MgLa2CrO6 (magnesium lanthanum chromium oxide) in R-3, biaxial ε_∥ = +1.6%, (0001) plane by MACE-MPA-0 (machine-learned potential) → energy relative to the unstrained cell 6.141 meV/atom, mean in-plane stress, positive in tension 4.984 GPa
intermetallic Ag7Cu in R-3m, biaxial ε_∥ = -3%, (0001) plane by GFN1-xTB (tight binding) → energy relative to the unstrained cell 14.70 meV/atom, mean in-plane stress, positive in tension -4.570 GPa
intermetallic Co2Pt2NiAl in C2/m, [001] axis strained uniaxially by -3% by EAM (force field) → energy relative to the unstrained cell 6.211 meV/atom, uniaxial stress, positive in tension -5.246 GPa
hexagonal Gd2O3 in P-3m1, biaxial ε_∥ = +1.5%, (10-10) plane by rigid-ion Morse (force field) → energy relative to the unstrained cell -0.807 meV/atom, mean in-plane stress, positive in tension -0.423 GPa
Ba2ZnO3 (barium zinc oxide) in Immm, [100] axis strained uniaxially by +2% by rigid-ion Morse (force field) (remark: doubtful: it relaxed to a cell whose proportions differ from the given one's by over 8%) → energy relative to the unstrained cell 1.751 meV/atom, uniaxial stress, positive in tension 1.602 GPa
Zr5VC6 (zirconium vanadium carbide) in C2/m, biaxial ε_∥ = -2.25%, (001) plane by PET-OMat-S (machine-learned potential) → energy relative to the unstrained cell 18.76 meV/atom, mean in-plane stress, positive in tension -11.26 GPa
C2Cl2FNS in P212121, biaxial ε_∥ = +2.4%, (001) plane by r2SCAN+D3(BJ) → energy relative to the unstrained cell 0.822 meV/atom, mean in-plane stress, positive in tension 0.265 GPa
intermetallic Pd2NiSn4 in R-3m, [1-100] axis strained uniaxially by +1.5% by PET-OMat-S (machine-learned potential) → energy relative to the unstrained cell 0.659 meV/atom, uniaxial stress, positive in tension 0.666 GPa
EuPtGe3 (europium platinum germanide) in I4mm, strained +1.5% in shear between [100] and [001] by MACE-MPA-0 (machine-learned potential) → energy relative to the unstrained cell 0.567 meV/atom, shear stress 0.586 GPa
LiBGeO4 in I-4, biaxial ε_∥ = +0.5%, (110) plane by DFT-PBEsol → energy relative to the unstrained cell 0.167 meV/atom, mean in-plane stress, positive in tension 0.922 GPa
MgCd2Zn3Te6 (magnesium cadmium zinc telluride) in Cm, biaxial ε_∥ = -0.75%, (010) plane by PET-OMat-S (machine-learned potential) → energy relative to the unstrained cell 0.785 meV/atom, mean in-plane stress, positive in tension -0.516 GPa
YNi4B in P6/mmm, +1% biaxial strain in the (0001) plane by SevenNet-l3i5 (machine-learned potential) → energy relative to the unstrained cell 1.998 meV/atom, mean in-plane stress, positive in tension 2.531 GPa